Relaxed structures from a DFT study of these cases:
- an O vacancy with added 2 H near the interface of amorphous Al2O3 on SnO(001)
- an O vacancy near the interface of amorphous Al2O3 on SnO(001)

They can include metastable forms and reference structures, such as a clean host or a free molecule. Learned potentials proposed many of the starting structures, and made any amorphous part.

A periodic cell (Al50H2O122Sn48, charge +2), relaxed in r2SCAN+rVV10:
222
Lattice="10.7281 0 0 0 10.7281 0 0 0 28.4067" pbc="T T T"
Sn 7.162 2.122 1.613
Sn 4.567 4.712 1.618
Sn 10.009 4.865 1.602
Sn 7.196 7.531 1.592
Sn 9.79 10.241 1.632
Sn 1.828 2.098 1.689
Sn 1.857 7.517 1.839
Sn 4.349 10.078 1.835
O 5.736 0.715 2.744
O 8.61 3.536 2.68
O 5.945 6.084 2.723
O 8.631 6.222 2.71
O 0.391 0.832 2.839
O 3.255 6.088 2.776
O 5.772 8.762 2.84
O 0.406 8.896 2.806
O 8.46 8.902 2.827
O 8.416 0.871 2.871
O 3.245 3.397 2.871
O 5.93 3.397 2.889
O 0.559 3.514 2.864
O 0.589 6.204 2.911
O 3.053 0.723 2.958
O 3.084 8.739 3.119
Sn 9.838 2.199 3.942
Sn 7.295 4.822 3.877
Sn 9.836 7.536 3.946
Sn 4.529 2.078 4
Sn 1.914 4.77 3.993
Sn 4.579 7.357 4.003
Sn 7.128 10.194 3.959
Sn 1.68 10.189 4.068
Sn 4.611 4.685 6.419
Sn 9.981 4.795 6.449
Sn 1.863 2.006 6.465
Sn 7.224 2.115 6.454
Sn 1.892 7.395 6.479
Sn 7.256 7.529 6.487
Sn 4.526 10.04 6.516
Sn 9.866 10.148 6.497
O 5.951 6.105 7.544
O 3.171 0.625 7.644
O 5.857 0.721 7.569
O 3.249 3.317 7.577
O 0.568 3.4 7.63
O 8.619 3.505 7.608
O 3.282 5.985 7.58
O 8.64 6.189 7.577
O 0.503 8.761 7.598
O 0.483 0.715 7.659
O 8.523 0.824 7.651
O 5.939 3.424 7.699
O 0.614 6.074 7.683
O 3.208 8.636 7.737
O 8.546 8.873 7.745
O 5.862 8.774 7.774
Sn 9.909 2.109 8.74
Sn 1.948 4.687 8.734
Sn 7.293 4.824 8.722
Sn 4.555 2.031 8.761
Sn 4.576 7.297 8.768
Sn 9.948 7.453 8.777
Sn 1.846 10.049 8.786
Sn 7.198 10.197 8.814
Sn 1.792 1.947 11.036
Sn 9.93 4.761 11.177
Sn 7.225 7.561 11.319
Sn 10.116 10.017 11.254
Sn 7.435 1.962 11.38
Sn 4.851 4.929 11.394
Sn 2.061 7.343 11.468
Sn 4.675 10.463 12.046
O 8.66 6.2 12.135
O 0.522 3.241 12.215
O 8.972 0.829 12.305
O 0.958 0.538 12.391
O 3.191 5.66 12.377
O 5.814 6.43 12.414
O 0.495 8.581 12.439
O 3.163 2.805 12.454
O 0.58 5.9 12.468
O 8.605 8.818 12.504
O 8.583 3.471 12.585
O 6.322 0.938 12.806
O 3.159 8.512 12.925
H 8.073 4.185 13
O 5.948 9.053 12.965
H 3.395 2.072 13.078
Sn 9.88 7.303 13.323
Sn 1.927 4.415 13.444
Sn 10.248 1.904 13.609
O 3.659 0.45 13.791
Sn 7.533 10.205 13.869
Sn 4.796 7.512 13.971
Sn 1.872 9.927 13.991
Sn 4.949 1.045 15.396
O 10.371 4.49 15.543
Sn 4.503 3.992 15.834
Al 10.303 6.473 15.788
O 1.419 6.173 15.982
Al 1.263 4.444 16.398
O 3.062 8.64 16.377
O 0.035 8.112 16.642
O 2.635 3.478 16.935
O 8.857 5.984 16.85
Al 1.8 7.621 16.883
O 3.41 0.727 17.058
Al 9.473 4.329 17.052
O 0.505 1.76 17.221
O 8.859 0.007 17.266
Al 3.814 9.771 17.436
O 8.532 2.929 17.514
Al 2.186 1.884 17.636
Al 9.803 9.233 17.582
O 5.627 3.909 17.681
Al 9.649 1.493 17.815
O 8.231 8.488 17.881
O 0.258 4.629 17.963
O 5.554 9.347 17.98
Al 7.258 10.158 18.09
Al 8.324 6.8 18.315
Al 6.918 2.878 18.373
O 4.348 6.583 18.457
O 6.601 1.165 18.643
O 1.7 7.071 18.6
O 6.726 6.557 18.85
Al 5.507 7.835 18.93
O 2.834 9.551 18.924
Al 5.674 5.118 19.053
O 10.63 9.364 19.168
Al 0.469 5.834 19.297
O 9.527 1.202 19.525
O 2.314 1.792 19.479
O 9.42 6.109 19.508
O 7.001 4.026 19.726
Al 3.187 6.112 19.669
Al 1.494 8.521 19.859
O 7.616 10.053 19.891
O 1.881 4.909 20.047
Al 2.888 0.16 20.075
Al 6.382 0.679 20.432
O 4.515 5.093 20.424
Al 9.45 10.003 20.402
O 4.509 0.487 20.661
Al 2.087 3.204 20.655
O 0.504 7.183 20.725
O 5.628 8.312 20.661
O 2.96 7.363 20.938
Al 9.925 1.956 21.014
O 1.808 9.877 21.116
O 8.868 8.378 21.232
O 6.214 2.224 21.335
Al 9.338 6.588 21.295
O 0.568 2.936 21.424
Al 7.195 3.823 21.534
Al 7.165 8.918 21.502
O 3.513 3.075 21.698
O 9.995 0.327 21.765
O 8.809 3.102 21.754
O 7.779 5.726 21.825
Al 4.412 7.847 21.893
Al 4.612 1.743 21.95
Al 1.378 6.353 22.078
O 6.821 10.603 22.055
Al 4.266 4.755 22.216
O 10.501 5.489 22.278
O 4.912 6.407 22.71
O 2.551 5.212 22.831
Al 2.029 9.364 22.785
Al 10.04 3.828 22.904
O 5.954 4.231 22.945
O 3.795 9.138 22.939
Al 6.663 6.262 23.112
O 6.835 8.152 23.054
O 1.412 7.745 23.225
Al 10.446 0.504 23.494
O 4.344 1.01 23.513
Al 7.33 0.529 23.583
O 10.477 2.236 23.825
O 1.304 10.546 23.808
O 7.229 2.196 24.065
O 8.896 10.605 24.074
O 9.037 4.321 24.299
Al 4.611 9.891 24.344
Al 5.801 3.276 24.635
O 3.937 3.606 24.552
Al 2.586 4.753 24.586
O 7.086 6.539 24.809
O 6.357 10.319 24.779
Al 6.875 8.354 24.876
Al 1.377 7.362 24.953
Al 3.672 1.75 25.052
O 0.993 4.234 25.12
O 5.077 8.319 25.214
Al 8.308 2.897 25.408
O 2.828 6.356 25.377
O 10.592 6.645 25.44
Al 0.427 2.474 25.511
O 3.542 10.55 25.598
O 2.036 1.777 25.651
Al 10.003 4.953 25.668
O 5.23 1.97 25.84
O 1.369 8.847 25.79
Al 1.624 10.667 25.8
O 10.628 0.536 25.901
O 6.91 3.947 25.86
Al 9.039 10.52 25.87
O 8.406 8.785 25.983
Al 6.995 5.628 26.324
Al 4.256 7.138 26.279
Al 6.259 0.676 26.383
O 7.964 1.121 26.356
O 9.791 3.24 26.394
Al 9.518 7.474 26.662
O 8.698 5.89 26.831
O 5.482 6.149 26.963
O 3.367 8.184 27.4
Al 3.826 9.939 27.384
O 5.484 10.423 27.533
Al 1.536 8.63 27.602
O 2.067 10.355 27.655
O 10.607 8.092 27.857

A periodic cell (Al50H2O122Sn48, charge +3, net moment 1 μB), relaxed in r2SCAN+rVV10:
222
Lattice="10.7281 0 0 0 10.7281 0 0 0 28.4067" pbc="T T T"
Sn 7.172 2.093 1.627
Sn 4.557 4.714 1.63
Sn 9.992 4.846 1.613
Sn 7.19 7.506 1.613
Sn 9.807 10.214 1.641
Sn 1.839 2.086 1.69
Sn 1.858 7.508 1.847
Sn 4.373 10.068 1.841
O 8.606 3.505 2.709
O 8.614 6.189 2.746
O 5.759 0.697 2.783
O 0.413 0.817 2.848
O 3.243 6.084 2.81
O 5.929 6.07 2.759
O 0.416 8.881 2.838
O 8.472 8.871 2.838
O 8.438 0.84 2.889
O 3.24 3.398 2.889
O 5.923 3.383 2.883
O 0.553 3.498 2.869
O 0.575 6.19 2.915
O 5.787 8.746 2.869
O 3.076 0.724 2.968
O 3.093 8.739 3.129
Sn 9.851 2.175 3.947
Sn 7.282 4.792 3.892
Sn 4.533 2.075 4.005
Sn 1.901 4.76 3.998
Sn 4.571 7.354 4.023
Sn 9.838 7.514 3.958
Sn 7.148 10.168 3.974
Sn 1.7 10.183 4.073
Sn 1.878 2.01 6.446
Sn 7.23 2.085 6.436
Sn 4.598 4.683 6.408
Sn 9.967 4.774 6.421
Sn 1.879 7.397 6.454
Sn 7.244 7.492 6.459
Sn 4.533 10.049 6.493
Sn 9.876 10.131 6.468
O 5.932 6.085 7.545
O 3.186 0.638 7.627
O 0.5 0.711 7.622
O 5.873 0.704 7.566
O 8.541 0.79 7.628
O 3.248 3.33 7.579
O 0.567 3.396 7.602
O 8.621 3.467 7.585
O 3.259 5.998 7.562
O 0.59 6.069 7.644
O 8.622 6.154 7.554
O 0.5 8.758 7.59
O 5.941 3.404 7.657
O 3.203 8.655 7.702
O 5.859 8.756 7.734
O 8.543 8.838 7.692
Sn 9.921 2.089 8.714
Sn 1.926 4.694 8.713
Sn 7.292 4.792 8.703
Sn 4.561 7.308 8.735
Sn 9.933 7.436 8.749
Sn 4.564 2.027 8.751
Sn 1.847 10.056 8.764
Sn 7.211 10.162 8.787
Sn 1.789 1.951 11.032
Sn 9.918 4.747 11.172
Sn 4.761 5.006 11.264
Sn 7.22 7.537 11.303
Sn 10.115 10.008 11.259
Sn 7.462 1.908 11.351
Sn 2.008 7.368 11.458
Sn 4.65 10.435 12.03
O 8.649 6.184 12.125
O 0.517 3.241 12.21
O 8.989 0.801 12.312
O 0.97 0.536 12.379
O 3.171 2.837 12.422
O 3.171 5.71 12.374
O 5.794 6.393 12.367
O 0.56 5.899 12.457
O 0.461 8.58 12.457
O 8.569 8.8 12.503
O 8.565 3.444 12.559
O 6.328 0.895 12.755
O 3.131 8.53 12.901
H 8.04 4.147 12.976
O 5.907 9.016 12.959
H 3.421 2.119 13.05
Sn 9.852 7.287 13.333
Sn 1.919 4.435 13.438
Sn 10.251 1.901 13.611
O 3.67 0.454 13.788
Sn 4.741 7.457 13.924
Sn 7.491 10.166 13.86
Sn 1.872 9.942 14.001
Sn 4.939 1.073 15.378
O 10.377 4.491 15.554
Al 10.308 6.476 15.802
Sn 4.497 4.034 15.876
O 1.426 6.172 15.992
Al 1.256 4.448 16.429
O 3.064 8.651 16.372
O 0.041 8.119 16.636
O 2.641 3.483 16.936
O 8.861 5.992 16.857
Al 1.806 7.626 16.889
O 3.428 0.733 17.031
Al 9.47 4.336 17.062
O 0.516 1.768 17.213
O 8.867 0.012 17.262
Al 3.811 9.773 17.446
O 8.533 2.931 17.512
Al 2.195 1.881 17.637
Al 9.81 9.237 17.587
O 5.628 3.913 17.692
Al 9.659 1.499 17.814
O 8.237 8.495 17.887
O 0.254 4.633 17.978
O 5.558 9.356 17.968
Al 7.27 10.164 18.102
Al 8.33 6.808 18.325
Al 6.926 2.881 18.384
O 4.35 6.591 18.455
O 6.603 1.167 18.645
O 1.7 7.08 18.604
O 6.728 6.565 18.849
Al 5.511 7.844 18.93
O 2.832 9.569 18.925
Al 5.683 5.126 19.069
O 10.636 9.367 19.173
Al 0.472 5.842 19.311
O 9.534 1.214 19.522
O 2.326 1.797 19.474
O 9.423 6.115 19.517
O 7.008 4.033 19.731
Al 3.193 6.122 19.675
Al 1.5 8.524 19.871
O 7.623 10.062 19.898
O 1.89 4.914 20.045
Al 2.891 0.168 20.088
Al 6.386 0.685 20.441
O 4.521 5.106 20.432
Al 9.456 10.004 20.409
O 4.513 0.494 20.667
Al 2.093 3.212 20.656
O 0.51 7.186 20.733
O 5.634 8.323 20.66
O 2.966 7.381 20.933
Al 9.929 1.966 21.013
O 1.811 9.885 21.123
O 8.871 8.383 21.24
O 6.22 2.233 21.338
Al 9.337 6.593 21.305
O 0.575 2.94 21.424
Al 7.2 3.832 21.543
Al 7.169 8.925 21.511
O 3.519 3.084 21.7
O 9.996 0.337 21.765
O 8.814 3.109 21.76
O 7.778 5.733 21.832
Al 4.416 7.857 21.894
Al 4.617 1.753 21.956
Al 1.374 6.359 22.092
O 6.824 10.61 22.063
Al 4.269 4.763 22.224
O 10.5 5.494 22.287
O 4.912 6.417 22.715
O 2.552 5.221 22.837
Al 2.032 9.372 22.793
Al 10.04 3.833 22.913
O 3.798 9.146 22.942
O 5.956 4.239 22.953
Al 6.662 6.269 23.121
O 6.835 8.16 23.063
O 1.415 7.753 23.233
Al 10.448 0.515 23.491
O 4.349 1.018 23.518
Al 7.334 0.539 23.59
O 10.482 2.245 23.833
O 1.302 10.554 23.816
O 7.232 2.205 24.076
O 8.901 10.617 24.081
O 9.038 4.329 24.309
Al 4.617 9.901 24.343
Al 5.804 3.285 24.644
O 3.94 3.616 24.556
Al 2.588 4.761 24.592
O 7.085 6.548 24.819
O 6.361 10.328 24.788
Al 6.878 8.362 24.885
Al 1.381 7.37 24.96
Al 3.673 1.763 25.053
O 0.995 4.243 25.129
O 5.079 8.332 25.23
Al 8.309 2.907 25.42
O 2.833 6.364 25.385
Al 0.429 2.482 25.519
O 10.598 6.654 25.452
O 3.541 10.554 25.595
O 2.039 1.785 25.657
Al 10.008 4.962 25.675
O 5.229 1.978 25.848
O 1.367 8.857 25.796
Al 1.623 10.68 25.798
O 10.63 0.547 25.921
O 6.911 3.956 25.873
Al 9.041 10.533 25.875
O 8.413 8.796 25.996
Al 6.999 5.638 26.334
Al 4.261 7.142 26.287
Al 6.259 0.684 26.389
O 7.963 1.129 26.371
O 9.794 3.25 26.405
Al 9.525 7.485 26.67
O 8.702 5.902 26.845
O 5.489 6.162 26.985
O 3.366 8.189 27.411
Al 3.828 9.942 27.361
O 5.476 10.442 27.549
Al 1.539 8.642 27.599
O 2.078 10.363 27.666
O 10.617 8.094 27.877

A periodic cell (Al50H2O122Sn48, charge +1, net moment 1 μB), relaxed in r2SCAN+rVV10:
222
Lattice="10.7281 0 0 0 10.7281 0 0 0 28.4067" pbc="T T T"
Sn 7.124 2.162 1.63
Sn 4.533 4.786 1.642
Sn 9.973 4.87 1.623
Sn 7.184 7.561 1.61
Sn 9.762 10.249 1.646
Sn 1.786 2.135 1.702
Sn 4.322 10.153 1.845
Sn 1.842 7.549 1.853
O 8.566 3.543 2.705
O 8.611 6.229 2.728
O 0.354 0.839 2.837
O 5.698 0.784 2.771
O 3.237 6.153 2.824
O 5.924 6.153 2.752
O 5.756 8.832 2.814
O 0.391 8.902 2.811
O 8.381 0.877 2.857
O 0.513 3.521 2.885
O 3.201 3.459 2.857
O 5.885 3.466 2.879
O 0.573 6.21 2.894
O 8.445 8.91 2.852
O 3.018 0.785 2.97
O 3.073 8.809 3.1
Sn 7.261 4.856 3.906
Sn 4.488 2.152 4.018
Sn 9.8 2.204 3.962
Sn 1.875 4.801 4.016
Sn 4.566 7.436 4.023
Sn 9.823 7.546 3.968
Sn 7.101 10.225 3.973
Sn 1.655 10.224 4.081
Sn 1.824 2.044 6.496
Sn 7.192 2.165 6.492
Sn 4.572 4.786 6.483
Sn 9.941 4.785 6.496
Sn 1.876 7.405 6.489
Sn 7.239 7.557 6.505
Sn 4.498 10.142 6.496
Sn 9.836 10.144 6.511
O 5.819 0.817 7.594
O 8.493 0.82 7.648
O 3.208 3.389 7.582
O 5.93 6.191 7.602
O 8.613 6.184 7.61
O 0.486 8.744 7.583
O 3.184 8.735 7.649
O 0.455 0.696 7.661
O 3.141 0.706 7.678
O 0.52 3.384 7.654
O 5.897 3.508 7.703
O 8.574 3.501 7.666
O 0.583 6.063 7.679
O 3.249 6.067 7.671
O 5.863 8.877 7.666
O 8.539 8.868 7.762
Sn 4.516 2.108 8.786
Sn 9.871 2.092 8.78
Sn 1.915 4.716 8.788
Sn 7.244 4.868 8.772
Sn 4.559 7.44 8.818
Sn 9.934 7.456 8.793
Sn 1.829 10.06 8.773
Sn 7.16 10.223 8.819
Sn 1.76 1.893 11.048
Sn 9.938 4.718 11.197
Sn 7.238 7.53 11.282
Sn 10.078 10.012 11.266
Sn 4.938 4.755 11.441
Sn 7.305 2.058 11.462
Sn 2.118 7.229 11.46
Sn 4.657 10.436 12.024
O 8.682 6.173 12.142
O 0.506 3.194 12.233
O 5.826 6.423 12.345
O 0.911 0.495 12.411
O 8.893 0.797 12.369
O 0.519 8.528 12.376
O 3.12 2.738 12.477
O 3.248 5.587 12.463
O 0.609 5.839 12.484
O 8.63 8.793 12.502
O 8.603 3.453 12.654
O 6.251 0.936 12.88
O 3.184 8.475 12.877
O 5.971 9.036 12.89
H 3.356 1.998 13.091
H 8.106 4.175 13.069
Sn 9.912 7.281 13.301
Sn 1.946 4.351 13.461
Sn 10.198 1.884 13.631
O 3.627 0.394 13.787
Sn 7.549 10.187 13.831
Sn 4.832 7.46 13.899
Sn 1.854 9.847 13.948
Sn 4.955 1.015 15.341
O 10.371 4.487 15.531
Sn 4.508 3.972 15.801
Al 10.313 6.461 15.768
O 1.427 6.162 15.969
Al 1.283 4.425 16.354
O 3.083 8.62 16.384
O 0.046 8.094 16.647
O 8.866 5.974 16.844
Al 1.815 7.606 16.867
O 2.647 3.476 16.951
Al 9.49 4.322 17.042
O 3.408 0.721 17.08
O 0.515 1.753 17.227
O 8.87 -0.001 17.263
Al 3.829 9.769 17.419
O 8.546 2.923 17.513
Al 2.196 1.882 17.634
Al 9.815 9.224 17.569
O 5.643 3.901 17.668
Al 9.658 1.486 17.808
O 0.275 4.62 17.948
O 8.244 8.48 17.88
O 5.569 9.341 17.98
Al 7.267 10.15 18.076
Al 8.337 6.79 18.304
Al 6.928 2.873 18.358
O 4.366 6.57 18.454
O 6.618 1.159 18.64
O 1.72 7.056 18.593
O 6.741 6.549 18.849
Al 5.521 7.827 18.919
O 2.857 9.53 18.924
Al 5.683 5.11 19.035
O 10.645 9.36 19.157
Al 0.482 5.822 19.275
O 9.539 1.19 19.521
O 2.319 1.784 19.486
O 9.436 6.101 19.499
O 7.01 4.017 19.718
Al 3.196 6.102 19.656
Al 1.505 8.515 19.842
O 7.628 10.045 19.883
Al 2.904 0.15 20.059
O 1.888 4.903 20.052
Al 6.396 0.672 20.421
O 4.524 5.077 20.413
Al 9.464 10 20.387
O 4.522 0.479 20.654
Al 2.098 3.196 20.652
O 0.517 7.18 20.714
O 5.64 8.303 20.654
O 2.973 7.341 20.941
Al 9.94 1.947 21.007
O 1.824 9.867 21.106
O 8.884 8.373 21.224
O 6.227 2.215 21.33
Al 9.362 6.585 21.282
O 0.579 2.931 21.427
Al 7.209 3.816 21.52
Al 7.18 8.912 21.487
O 3.525 3.066 21.698
O 8.823 3.094 21.745
O 10.011 0.319 21.759
O 7.801 5.718 21.816
Al 4.624 1.733 21.942
Al 4.426 7.837 21.884
O 6.836 10.595 22.046
Al 1.404 6.346 22.058
Al 4.283 4.747 22.203
O 10.522 5.483 22.268
O 4.932 6.398 22.699
O 2.571 5.204 22.828
Al 2.045 9.353 22.773
Al 10.06 3.82 22.888
O 5.969 4.221 22.936
O 3.811 9.129 22.932
O 6.854 8.145 23.043
Al 6.683 6.256 23.099
O 1.43 7.734 23.215
Al 10.464 0.494 23.488
O 4.36 1.001 23.508
Al 7.347 0.518 23.574
O 10.492 2.226 23.819
O 1.321 10.535 23.8
O 7.246 2.185 24.055
O 8.913 10.594 24.065
O 9.057 4.311 24.285
Al 4.625 9.881 24.34
Al 5.818 3.265 24.625
O 3.955 3.596 24.551
Al 2.606 4.745 24.58
O 7.106 6.531 24.796
O 6.373 10.309 24.769
Al 1.395 7.353 24.943
Al 6.89 8.345 24.864
Al 3.691 1.738 25.049
O 1.013 4.224 25.114
O 5.092 8.308 25.202
Al 8.326 2.887 25.395
O 2.845 6.348 25.373
O 10.608 6.636 25.425
Al 0.445 2.464 25.503
O 2.053 1.767 25.642
O 3.562 10.545 25.597
Al 10.021 4.944 25.657
O 5.251 1.959 25.833
O 6.93 3.938 25.846
O 1.395 8.835 25.783
Al 1.644 10.655 25.796
O 10.646 0.524 25.889
Al 9.056 10.509 25.863
O 8.421 8.774 25.969
O 7.982 1.111 26.344
Al 7.012 5.619 26.311
Al 4.272 7.135 26.276
Al 6.279 0.664 26.377
O 9.808 3.23 26.382
Al 9.533 7.464 26.648
O 8.716 5.879 26.814
O 5.499 6.139 26.945
O 3.389 8.181 27.401
Al 3.843 9.938 27.401
O 5.51 10.4 27.518
Al 1.553 8.62 27.604
O 2.078 10.349 27.644
O 10.621 8.086 27.837

A periodic cell (Al50H2O122Sn48), relaxed in r2SCAN+rVV10:
222
Lattice="10.7281 0 0 0 10.7281 0 0 0 28.4067" pbc="T T T"
Sn 9.926 4.819 1.647
Sn 7.182 7.513 1.635
Sn 1.738 2.132 1.719
Sn 7.081 2.116 1.655
Sn 4.496 4.788 1.663
Sn 9.746 10.206 1.669
Sn 1.837 7.545 1.859
Sn 4.315 10.158 1.858
O 8.509 3.477 2.723
O 5.669 0.766 2.829
O 5.906 6.132 2.779
O 8.592 6.161 2.775
O 5.759 8.814 2.791
O 0.394 8.875 2.83
O 0.324 0.812 2.85
O 8.35 0.81 2.862
O 5.826 3.447 2.871
O 0.453 3.495 2.918
O 3.143 3.473 2.857
O 0.559 6.184 2.862
O 3.222 6.168 2.854
O 8.45 8.844 2.872
O 2.989 0.797 2.965
O 3.078 8.825 3.093
Sn 7.219 4.807 3.937
Sn 4.437 2.154 4.04
Sn 9.756 2.155 3.991
Sn 1.833 4.796 4.034
Sn 4.558 7.44 4.041
Sn 9.823 7.499 3.994
Sn 7.088 10.172 3.999
Sn 1.646 10.215 4.099
Sn 1.758 2.034 6.531
Sn 7.143 2.091 6.53
Sn 9.895 4.712 6.532
Sn 4.521 4.801 6.52
Sn 1.879 7.398 6.511
Sn 7.238 7.497 6.534
Sn 4.497 10.145 6.513
Sn 9.826 10.077 6.546
O 3.135 3.422 7.588
O 0.56 6.021 7.641
O 0.506 8.699 7.619
O 3.195 8.771 7.629
O 5.888 8.855 7.605
O 0.428 0.643 7.684
O 3.108 0.736 7.682
O 8.462 0.721 7.661
O 5.782 0.792 7.68
O 0.44 3.335 7.695
O 8.497 3.401 7.685
O 5.826 3.482 7.676
O 3.223 6.104 7.73
O 8.589 6.08 7.668
O 5.911 6.166 7.65
O 8.567 8.762 7.771
Sn 9.804 2.015 8.833
Sn 4.458 2.114 8.806
Sn 1.874 4.716 8.821
Sn 7.195 4.794 8.796
Sn 9.935 7.388 8.817
Sn 1.833 10.046 8.793
Sn 4.562 7.451 8.864
Sn 7.146 10.154 8.877
Sn 1.696 1.873 11.04
Sn 9.913 4.614 11.17
Sn 4.862 4.816 11.315
Sn 7.282 7.444 11.258
Sn 10.07 9.968 11.314
Sn 2.14 7.237 11.435
Sn 6.815 2.333 11.571
Sn 4.635 10.394 11.988
O 0.436 3.14 12.249
O 8.691 6.024 12.174
O 5.855 6.388 12.322
O 0.951 0.458 12.406
O 3.082 2.812 12.404
O 0.626 5.768 12.406
O 0.552 8.46 12.389
O 8.939 0.537 12.549
O 8.648 8.626 12.486
O 3.274 5.711 12.601
O 8.504 3.312 12.67
O 3.253 8.599 12.755
O 6.026 9.037 12.75
H 3.358 2.087 13.019
O 6.187 1.001 13.137
H 8.159 4.096 13.126
Sn 9.944 7.176 13.277
Sn 1.939 4.367 13.456
O 3.614 0.435 13.736
Sn 10.098 1.86 13.655
Sn 4.826 7.431 13.819
Sn 7.596 10.089 13.81
Sn 1.88 9.887 13.926
Sn 5.087 1.037 15.156
O 10.39 4.499 15.535
Sn 4.525 3.984 15.767
Al 10.337 6.471 15.763
O 1.449 6.174 15.968
Al 1.305 4.435 16.346
O 3.113 8.635 16.386
O 0.068 8.106 16.641
O 8.884 5.989 16.842
Al 1.842 7.623 16.854
O 2.67 3.506 16.958
Al 9.511 4.338 17.042
O 3.394 0.748 17.185
O 0.52 1.817 17.235
O 8.89 0.023 17.255
Al 3.85 9.815 17.396
O 8.556 2.947 17.513
Al 9.833 9.244 17.548
Al 2.205 1.92 17.648
O 5.659 3.931 17.651
Al 9.668 1.513 17.8
O 8.266 8.502 17.872
O 0.293 4.642 17.951
O 5.592 9.366 17.969
Al 7.279 10.172 18.053
Al 6.931 2.898 18.341
Al 8.35 6.813 18.293
O 4.381 6.585 18.451
O 6.642 1.185 18.635
O 1.739 7.068 18.587
O 6.752 6.578 18.841
Al 5.526 7.855 18.902
O 2.9 9.507 18.931
Al 5.69 5.137 19.014
O 10.664 9.386 19.14
Al 0.494 5.848 19.266
O 9.555 1.207 19.516
O 2.301 1.817 19.514
O 9.448 6.128 19.494
Al 3.204 6.119 19.645
O 7.017 4.042 19.708
Al 1.523 8.542 19.823
O 7.64 10.065 19.87
Al 2.924 0.172 20.013
O 1.891 4.932 20.072
Al 6.409 0.696 20.403
O 4.534 5.092 20.402
Al 9.479 10.028 20.366
O 4.536 0.504 20.637
O 5.651 8.325 20.644
Al 2.102 3.221 20.667
O 0.53 7.213 20.704
O 2.984 7.344 20.947
Al 9.953 1.968 20.999
O 1.842 9.896 21.088
O 8.9 8.401 21.214
O 6.237 2.237 21.324
Al 9.383 6.615 21.272
O 0.581 2.963 21.449
Al 7.22 3.837 21.504
Al 7.195 8.936 21.467
O 3.536 3.088 21.705
O 8.833 3.115 21.733
O 10.025 0.341 21.75
O 7.82 5.742 21.807
Al 4.633 1.75 21.929
Al 4.441 7.857 21.872
Al 1.432 6.37 22.034
O 6.849 10.617 22.034
Al 4.299 4.769 22.191
O 10.543 5.511 22.259
O 4.952 6.42 22.689
O 2.59 5.226 22.826
Al 2.062 9.378 22.751
Al 10.082 3.842 22.868
O 5.985 4.243 22.928
O 3.828 9.15 22.922
O 6.873 8.169 23.029
Al 6.702 6.28 23.085
O 1.45 7.758 23.201
Al 10.48 0.511 23.475
O 4.375 1.02 23.5
Al 7.364 0.534 23.561
O 10.497 2.241 23.82
O 1.337 10.552 23.79
O 7.264 2.201 24.042
O 8.93 10.61 24.057
O 9.08 4.331 24.27
Al 4.641 9.9 24.331
Al 5.836 3.283 24.612
O 3.973 3.613 24.553
Al 2.625 4.764 24.573
O 7.127 6.553 24.782
Al 6.907 8.366 24.849
O 6.39 10.327 24.758
Al 1.414 7.374 24.926
Al 3.709 1.755 25.043
O 1.034 4.239 25.11
O 5.11 8.325 25.189
Al 8.349 2.906 25.373
O 2.862 6.367 25.365
O 10.628 6.654 25.406
Al 0.461 2.479 25.497
O 2.069 1.782 25.633
Al 10.042 4.961 25.642
O 3.582 10.563 25.592
O 5.272 1.976 25.825
O 6.952 3.956 25.828
O 1.419 8.85 25.775
Al 1.664 10.669 25.79
O 10.665 0.536 25.888
Al 9.075 10.526 25.854
O 8.441 8.791 25.958
O 8.002 1.128 26.332
Al 7.033 5.637 26.294
Al 4.291 7.154 26.265
Al 6.299 0.68 26.369
O 9.824 3.249 26.37
Al 9.554 7.479 26.632
O 8.737 5.895 26.795
O 5.517 6.152 26.925
O 3.411 8.198 27.396
Al 3.864 9.956 27.405
O 5.532 10.41 27.505
Al 1.575 8.631 27.599
O 2.096 10.362 27.637
O 10.644 8.093 27.82
